Calculated properties

We ran transition-state theory on rev-vdW-DF2//r²SCAN+rVV10 (no better than guessing on published processes) on the initial uptake of PH3 with no inhibitor on bare Si0.5Ge0.5(100), with buckled dimers (p(2×2)) versus amorphous SiO2 with 4.1 OH per nm² (P_prec = 10 Pa) (remark: this method missed its lab check on sticking probabilities; first steps on ideal surfaces, not a film's selectivity; one patch of a glass that a learned potential made; the limits are for a further step that takes 1 s or no time; the slab has a lower form; this approach missed its lab check on selectivity; uptake on bare SiGe may be too low) and found that its lower bound of the base-10 logarithm of the relative uptake rate on bare SiGe versus SiO2 at 400 °C is 11.0, its lower bound of the base-10 logarithm of the relative uptake rate on bare SiGe versus SiO2 at 500 °C is 7.9, its lower bound of the base-10 logarithm of the relative uptake rate on bare SiGe versus SiO2 at 600 °C is 5.5, its upper bound on log₁₀[r_uptake(bare SiGe)/r_uptake(SiO2)] at T = 400 °C is 21.2, its upper bound on log₁₀[r_uptake(bare SiGe)/r_uptake(SiO2)] at T = 500 °C is 18.8 and its upper bound on log₁₀[r_uptake(bare SiGe)/r_uptake(SiO2)] at T = 600 °C is 16.8.